According to LDA, tetragonal thallium monosulfide(100) (I4/mcm) (7.7 Å thick) has an E_vac − E_CBM of 4.62 eV.

According to HSE06, ordered In0.5Ga0.5P(11-20) (R-3m) (4.0 Å thick) has an E_vac − E_CBM of 4.03 eV.

At the HSE12s level, a P atom occupying a S lattice site (site 2 of 2) in a sheet of ordered InSe0.75S0.25 (1 in every 4 substituted) shows an E_vac − E_CBM of 5.49 eV.

At the r2SCAN level, FeRaLiF6(11-20) (P312) (8.0 Å thick) shows an E_vac − E_CBM of 4.86 eV.

According to HSE06, a (100) film of TaAsO5 (about 10 Å thick (on the ordered crystal's own axes)) has an E_vac − E_CBM of 5.00 eV.

At the r2SCAN level, the (100) surface of RbCuCl3 (I4/mmm) (10.2 Å film) (remark: doubtful: the k-mesh, or the interpolation on it, may be too coarse) shows an E_vac − E_CBM of 6.34 eV.

According to PBEsol, ZrAl2PbO6(11-20) (P-3m1) (3.4 Å thick) has an E_vac − E_CBM of 2.68 eV.

According to HISS+SOC, the (100) surface of Pb4SnS5 (I4/m) (13.9 Å film) has an E_vac − E_CBM of 4.19 eV.

According to r2SCAN+D3(BJ), an ultrathin sheet of Tl2SrO2 (R-3m) (3L) has an E_vac − E_CBM of 2.94 eV.

According to HSE06, MgCaSrP2(010) (Cmc2_1) (8.2 Å thick) has an E_vac − E_CBM of 1.69 eV.

According to r2SCAN+D3(BJ), Sc2YN3(100) (Cmcm) (11.4 Å thick) has an E_vac − E_CBM of 2.28 eV.

According to HSE06, the (111) surface plane of cubic diamond (carbon) (film thickness: 4.1 Å, termination: H) has an E_vac − E_CBM of 0.79 eV.